First-principles data

crystal, system, functional, remark, bond length O-Si [Å], bond length O-B (to the adsorbate) [Å]
"silanol-terminated SiO2 (α-cristobalite, (101) face) with 4.9 single ≡Si–OH sites per nm²", "surface O atom (bonded to Si, and to B of the adsorbate; 0.3 Å below the adsorbate-free surface's top heavy atom) beside the adsorbed product of the step O-H* + BBr3 → O-BBr2* + HBr, coverage 0.61 per nm²", r²SCAN+rVV10, the product may have lower forms, 1.64, 1.33